Simulation summary

Q: What does PBEsol on rescaled r²SCAN geometries give for interstitial nitrogen in tantalum silicide TaSi<sub>2</sub> (P6<sub>2</sub>22) (under 1 bar of N2, if no compound forms) (remark: not checked against measurements)?
A: The base-10 logarithm of the solid solubility of nitrogen at 100 °C in atoms per matrix atom is -27.1, the base-10 logarithm of the solid solubility of nitrogen at 400 °C in atoms per matrix atom is -17.2 and the base-10 logarithm of the solid solubility of nitrogen at 800 °C in atoms per matrix atom is -12.5.

Task: estimate the r²SCAN+rVV10 result for a Ge dangling bond (backed by two Ge and one O) near the interface of HfO2 on Ge(001) (0.4 Å into the Ge from interface 2, the lower (001) face of Ge against HfO2, total charge 0, reaction: Ge• + H2O → Ge-OH + H) (remark: one path at one site in one model; the released atom ends up bonded, not free; may include a change elsewhere in the stack; more than one step, with one saddle converged; not checked against measurements).
Answer: saddle-point energy relative to the neutral dangling bond and H<sub>2</sub>O at infinite separation 0.48 eV

Q: What does DFT (r2SCAN) give for an O atom (bonded to 2 In and 2 Zn at 1.98 to 2.20 Å) in amorphous indium zinc oxide with an atomic In:Zn ratio of 1:1 (defect-free, quenched sample 6) (remark: such values missed their lab check; a learned potential made the glass)?
A: The nuclear quadrupole coupling constant C_Q of ¹⁷O is 3.71 MHz and the quadrupolar asymmetry parameter η<sub>Q</sub> is 0.44.

Task: estimate the rev-vdW-DF2 result for the band of the bend of NH bonded to two Si (mixed with the antisymmetric Si-N stretch of NH bonded to two Si; the higher in wavenumber of 2 such; one mode per cell) at the reacting site before the step N-H* + N-HfCl3* → (N)2HfCl2* + HCl (earlier: HfCl4 binds at N-H and loses Cl as HCl) on β-Si3N4(0001) with 6.0 NH2 and 6.0 NH per nm² (1.5 nm² cell) (remark: such values missed their lab check in r2SCAN+rVV10).
Answer: vibrational frequency in the harmonic approximation 1141 cm-1

Task: estimate the r²SCAN ΔSCF on r²SCAN+rVV10 geometries result for a Si atom (in H2ISi; bonded to 2 H and I, and to N of the surface) of reacted SiH2I2 (split into H2ISi (on N) and I (with no bond to the surface)) on Si(100)-(2×1), with one NH2 and one H on each dimer, and every NH2 on the same side of the row (coverage 0.85 per nm²) (remark: not checked against measurements; other products may be lower).
Answer: Si 2p3/2 binding energy shift with respect to Si bound to 2 H and 2 I atoms in gaseous SiH<sub>2</sub>I<sub>2</sub> -1.68 eV, Si 2p3/2 core-level shift in the initial-state approximation, referenced to Si with 2 H and 2 I bonded neighbours in gaseous SiH<sub>2</sub>I<sub>2</sub> -0.37 eV and electronic relaxation component of the Si 2p3/2 core-electron binding energy (CEBE) shift from Si coordinated by 2 H and 2 I in gas-phase SiH<sub>2</sub>I<sub>2</sub> -1.31 eV

Task: estimate the hybrid DFT (HSE06) result for a defect pair of a titanium atom occupying a zirconium lattice site and the oxygen self-interstitial in m-ZrO<sub>2</sub> (charge -1, spin 1/2, about C1 symmetry) (remark: this charge is never the stable one).
Answer: sum of O atomic spin populations 1.04 electrons, sum of Ti atomic spin populations 0.00 electrons and sum of Zr atomic spin populations -0.04 electrons

Task: estimate the r²SCAN+rVV10 result for an antiparallel bilayer of MgBr2 on GaSe with its upper layer shifted 5/6 of the cell's long diagonal from AbbA AcB stacking (sites lettered from the bottom, anions in capitals, strained to a common lattice, AbbA BaC is at 1/3) (remark: not checked against measurements).
Answer: relative energy ΔE referenced to AbbA BaC stacking 34.96 meV per unit cell, interlayer distance between facing atomic planes 3.682 angstrom and electrostatic potential of the top vacuum region relative to the bottom one 59.4 mV

Task: estimate the PBE0-D3(BJ)//ωB97X-D3(BJ) result for the reaction Mn(SiH₃)(CO)₄(g) + e⁻ → Mn(CO)₄⁻(g) + SiH₃(g) (remark: not checked against measurements).
Answer: thermochemical reaction threshold ΔE(0 K) 0.26 eV

Task: estimate the DD-RSH-CAM result for Pt on Zn's site in ZnTe (F-43m) (remark: spin-orbit coupling matters here, and is left out; less sure for a partly filled d or f shell).
Answer: (+1/0) defect level above the top of the valence band 0.26 eV, (+1/0) defect level below the bottom of the conduction band 2.55 eV, (0/−1) defect level above the top of the valence band 1.16 eV, (0/−1) defect level below the bottom of the conduction band 1.64 eV, (−1/−2) defect level above the top of the valence band 1.99 eV and (−1/−2) defect level below the bottom of the conduction band 0.82 eV

Task: estimate the rev-vdW-DF2 result for NH<sub>3</sub>(ad) → NH<sub>2</sub>(ad) + H(ad) on Cp/Ir(111) (Cp precoverage 1.9 × 10¹⁴ cm⁻²) (1.61 nm² cell) (remark: this method missed its lab check on clean surfaces' barriers; the layer has a lower arrangement that the search missed; any barrier to entering the layer is left out).
Answer: apparent activation energy relative to the gas-phase reactant 0.19 eV

Task: estimate the HSE06 on r²SCAN geometries result for an O atom (bonded to 3 In and 1 Zn; 2.53 Å from the defect) at an O vacancy holding two H (charge +2; as one H on metal and a hydroxyl; the missing O was bonded to 2 In and 2 Zn; nearest metals In at 1.9 Å, Zn at 2.1 Å, Zn at 2.2 Å, In at 2.6 Å and Zn at 3.7 Å) in amorphous InGaZnO_x (In/Ga/Zn molar ratio 5/1/3) (remark: such values missed their lab check; a learned potential made the glass).
Answer: nuclear quadrupole coupling constant C_Q of ¹⁷O -2.20 MHz

Q: What does r²SCAN molecular dynamics give for one impact of a neutral 5 eV H atom on (100) face of MgO with no adsorbed species (incident along the normal, aimed at a point 0.1 Å from the highest Mg atom, on a line that passes 0.10 Å from Mg at the top and 0.09 Å from O 2.1 Å below the top, slab at 0 K, depths below the host's highest atom, negative above it) (remark: one trajectory, not a mean)?
A: The distance from the projectile to the nearest atom at 12.7 fs is 2.03 angstrom, the distance from the projectile to the nearest atom at 14.8 fs is 2.70 angstrom and the distance from the projectile to the nearest atom at 17 fs is 3.30 angstrom.